DFT results

| formula | symmetry | case | functional | remark | result |
|---|---|---|---|---|---|
| diamond cubic Si | Fd-3m | B on Si's site next to interstitial Cr, charge 0, spin 5/2, about C3v symmetry | PBEsol on HSE06 geometries | - | net spin on all the B atoms 0.10 electrons; net spin on all the Cr atoms 3.10 electrons; net spin on all the Si atoms 1.79 electrons |
| gallium mononitride | - | substitutional Ge impurity at the N site (Ge_N), total magnetic moment 2 μB for q = +3 and 3 μB for q = +2 | HISS + one-dimensional multiphonon theory with HSE06 coupling | one charge is never the lowest (negative U); the same atoms are lower as another defect; the spin is unsure; a lower electronic state was found; one vibration describes it poorly; the repulsion is overstated; such values missed their lab check badly, and real capture can be far faster | direct multiphonon capture cross-section at 300 K (hole capture at charge +2) 6.3e-22 cm² |
| gas-phase reaction Zr(MeCp)(NEt2)3 → Zr(MeCp)(NEt2)2 + NEt2 | - | - | a collision-limit estimate on r2SCAN-D4//PBE0-D3(BJ) | not checked against measurements | log10 of an upper bound on the high-pressure rate constant in s⁻¹ (200 °C) -13.6; log10 of an upper bound on the high-pressure rate constant in s⁻¹ (300 °C) -7.6; log10 of an upper bound on the high-pressure rate constant in s⁻¹ (400 °C) -3.4 |
| NH3 adsorbed on hydroxylated α-Al2O3(0001), with 15.3 bridging OH per nm² | - | coverage 0.73 per nm², intact | r2SCAN+rVV10 | not checked against measurements | adsorption energy (negative if bound) -0.54 eV |
| amorphous oxide of In and Zn in the atomic ratio 1:5 | - | Zn atom (bonded to 4 O; 2.82 Å from the defect) at an O vacancy (charge 0; the missing O was bonded to 4 Zn; nearest metals Zn at 1.7 Å, Zn at 1.9 Å, Zn at 2.1 Å, Zn at 2.8 Å and Zn at 2.9 Å) | r2SCAN meta-GGA | not checked against measurements; a learned potential made the glass; it may ionize in a larger cell; with the core hole its sign may differ | initial-state Zn 1s binding-energy shift (relative to its element's mean in the defect-free film) 0.23 eV; initial-state Zn 1s binding-energy shift (relative to the same atom without the defect) 0.29 eV |
| Be and Si co-doped wurtzite GaN (16.7% and 16.7% of cation sites, respectively) | - | σ = 0, single SQS configuration, Ga32Be8Si8N48 | r2SCAN meta-GGA | the same calculation in r2SCAN+rVV10 missed its lab check | optical permittivity perpendicular to c 5.03; optical permittivity along c 5.20 |
| amorphous SiCN:H with a hydrogen content of 21 at.% (simulation cell Si46N32C26H28) | - | reaction Si-C + NH3 → Si-NH2 + H-C of one molecule with one Si-C bond, site-averaged over 3 representative bonds | r2SCAN on r2SCAN+rVV10 geometries | the same calculation in r2SCAN+rVV10 missed its lab check on reaction energies; the glass is a bond-switching model; this glass's gap and easiest reactions may be those of defects; many such bonds gave no path | reaction energy (from the free gas and the empty glass, negative if favourable) 0.69 eV |
| B2H6 adsorbed on Cl-terminated Ge(100)-(2×1) with one Cl per dimer atom | - | undissociated, 0.78 molecules/nm² | RPBE-D3//r2SCAN+rVV10 | not checked against measurements | adsorption energy (negative if bound) -0.17 eV |
| RhH(CO)2* dissociation into RhH(CO)* and CO* on Rh(111) | - | - | r2SCAN+rVV10//rev-vdW-DF2 | this method puts whole depositions too far uphill; the slab's lower magnetic state isn't used | reaction energy (each species adsorbed separately) 0.01 eV |
| a-TiO2 (4.1 OH/nm²) | - | inhibitor layer of butylphosphonic acid (bound by BuPO3H2 + OH* → PC4H10O3* + H2O), surface cell area 1.46 nm² | r2SCAN+rVV10 | this method missed its lab check on layers' densities and losses; one patch of a glass that a learned potential made | reaction energy per added molecule (from 0 to 0.7 per nm²) -1.54 eV; reaction energy per added molecule (from 0.7 to 1.4 per nm²) -1.25 eV; reaction energy per added molecule (from 1.4 to 2 per nm²) -1.10 eV; reaction energy per added molecule (from 2 to 2.7 per nm²) -1.54 eV; reaction energy per added molecule (from 2.7 to 3.4 per nm²) -1.02 eV; reaction energy per added molecule (from 3.4 to 4.1 per nm²) 0.00 eV |
| the gas-phase reaction Mo(CO)5(PMe3) → Mo(CO)5 + PMe3 | - | - | PBE0-D3(BJ) | - | Mo-P distance to the leaving ligand in the reactant 2.499 Å; total Wiberg-Mayer bond order to the leaving ligand 0.47; relaxed force constant of the bond that breaks 134 N/m; Bader charge on the leaving ligand in the reactant 0.17 e; electronic dissociation energy to unrelaxed fragments 220 kJ/mol |
| reconstructed hydroxylated (0001) surface of hexagonal La2O3 with 2.5 of its OH groups per nm² replaced by fluorine | - | removal of one surface atom as LaF3(g), 1.20 nm² supercell | r2SCAN+rVV10 | not checked against measurements; an upper bound | removal energy (at the easiest site found, with any ligands taken from the surface) 6.45 eV |
| AlEt3 adsorbed on β-Si3N4(0001) with 6.0 F and 6.0 NH per nm² | - | undissociated, 0.67 molecules/nm² | r2SCAN+rVV10 | at best metastable, as a reacted form is lower in r2SCAN+rVV10 | net Bader charge on the adsorbate 0.06 e; vacuum level shift on adsorption 0.28 eV |
| a-SiO2 (4.1 OH/nm²) | - | reaction C6H4N3* + H* → benzotriazole at a full inhibitor layer of benzotriazole (bound by benzotriazole + OH* → C6H4N3* + H2O; 2.1 per nm²), surface cell area 1.45 nm² | ωB97M-V//r2SCAN+rVV10 | r2SCAN+rVV10 missed its lab check on layers' densities and losses; one patch of a glass that a learned potential made; the saddle covers only part of the step; the slab has a lower form | activation barrier 1.84 eV |
| organosilicate glass (SiCOH) with CH3/Si = 2/3 (Si27C18O45H54 model) | - | one HF molecule | transition-state theory on r2SCAN+rVV10 | not checked against measurements; the glass is a bond-switching model; uncertain by an order of magnitude or more; a real film may be far more permeable; in some cells what the saddle joins is unconfirmed, or a lower path may be missing, or the top is approximate, as no saddle converged, or the gas only turns or shifts at the saddle, or one of the path's saddles is unconfirmed, so the barrier may be too low | log10 of the permeability in mol/(m s Pa) (dilute gas, 200 °C, median over 5 cells) -11.3; log10 of the permeability in mol/(m s Pa) (dilute gas, 400 °C, median over 5 cells) -11.8 |
| 4H-SiC (P63mc) with As on 0.781% of the C sites (3.8×10²⁰ cm⁻³) | - | periodic array of neutral dopants, site beside 4 Si (hexagonal), at the undoped r2SCAN lattice, site symmetry 3m, no spin-orbit coupling | r2SCAN meta-GGA | the same calculation in HSE06 missed its lab check; another form is close in energy, and other methods may prefer it | optical effective mass along c (undoped host with as many electrons in rigid bands) 0.450 m_e; optical effective mass perpendicular to c (undoped host with as many electrons in rigid bands) 0.389 m_e |
| the gas-phase reaction P(SiMe3)3 → P(SiMe3)2 + SiMe3 | - | - | a collision-limit estimate on CCSD(T)//PBE0-D3(BJ) | not checked against measurements | log10 of an upper bound on the high-pressure rate constant in s⁻¹ (200 °C) -15.8; log10 of an upper bound on the high-pressure rate constant in s⁻¹ (300 °C) -9.4; log10 of an upper bound on the high-pressure rate constant in s⁻¹ (400 °C) -5.0 |
| YMgZn | P-62m | r2SCAN structure | LAK + Boltzmann transport with a constant mean free path | not checked against measurements | transverse orbital magnetoresistance Δρ/ρ (averaged over three axes, with field times mean free path at 100 T nm) 2.8 %; transverse orbital magnetoresistance Δρ/ρ (averaged over three axes, with field times mean free path at 1000 T nm) 60 %; longitudinal orbital magnetoresistance Δρ/ρ (averaged over three axes, with field times mean free path at 100 T nm) 1.4 %; longitudinal orbital magnetoresistance Δρ/ρ (averaged over three axes, with field times mean free path at 1000 T nm) 27 % |
| amorphous InGaZnO4 of low density (5.24 g/cm³) | - | O atom (bonded to 1 In, 1 Ga and 1 Zn; 3.12 Å from the defect) at an O vacancy holding one H (charge -1; as H on metal; the missing O was bonded to 1 In and 2 Zn; nearest metals In at 1.7 Å, Zn at 1.8 Å, Zn at 1.9 Å, Zn at 2.5 Å and Zn at 3.2 Å) | HSE06 on r2SCAN geometries | such values missed their lab check; a learned potential made the glass; metals trap two of the electrons, and in HSE06 such forms are almost never as stable as charge +1 | quadrupole coupling C_Q of ¹⁷O 4.93 MHz |
| Cl on O's site in amorphous Ga-Zn oxide (Ga:Zn = 1:5) | - | charge +1, as a chloride ion, with Cl bonded to Zn at 2.36 Å, Zn at 2.49 Å, Zn at 2.52 Å, Zn at 2.54 Å | r2SCAN meta-GGA | a learned potential made the glass | highest harmonic wavenumber of the defect's atoms, with the host held 245 cm-1; Bader charge of that Cl -0.66 e |
| β-carborundum | - | vacancy–H defect pair (V_Si–H_i), 3C host, spin-3/2 center in the 0 charge state, symmetry close to C_3v | r2SCAN on HSE06 geometries | a state with opposed spins is lower; not HSE06's ground state | net spin on all the C atoms 2.79 electrons; net spin on all the H atoms 0.09 electrons; net spin on all the Si atoms 0.12 electrons |
| amorphous mixed oxide of indium, gallium and zinc in the atomic proportions 3:1:1 | - | In atom (with a share of the trapped electrons; neighbours O at 2.14, 2.15, 2.31 and 2.33 Å; nearest metal In at 3.04 Å; 2.55 Å from the defect) at interstitial H (charge -1; as a hydroxyl; nearest metals In at 2.5 Å, In at 2.6 Å, In at 2.7 Å, Zn at 2.8 Å and In at 2.8 Å) | HSE06 ΔSCF on r2SCAN geometries | not checked against measurements; a learned potential made the glass; metals trap two of the electrons, and in HSE06 such forms are almost never as stable as charge +1; includes a lasting rearrangement of the glass; without the cell's charged background, about 0.2 eV higher per unit of positive charge | core-level In 3d binding-energy shift (relative to its element's mean in the defect-free film) -0.47 eV |
| gas-phase dissociative ionization e⁻ + GeH2Me2 → GeH2Me + CH3⁺ + 2 e⁻ | - | - | CCSD(T)//ωB97X-D3(BJ) | not checked against measurements | thermochemical threshold energy at 0 K 13.19 eV |
| amorphous In-Ga-Zn oxide (In:Ga:Zn = 4:2:3) | - | Zn atom (bonded to 4 O; 2.39 Å from the defect) at interstitial H (charge +1; as a hydroxyl; nearest metals Ga at 2.3 Å, Zn at 2.4 Å, Ga at 2.8 Å, In at 3.1 Å and Zn at 3.2 Å) | HSE06 on r2SCAN geometries | such values missed their lab check; a learned potential made the glass | quadrupole coupling C_Q of ⁶⁷Zn 19.7 MHz |